Computed values

Q: What does LDA give for CoNiSi4 in #123 (remark: without LO-TO splitting)?
A: The ω_max(Γ) is 446 1/cm.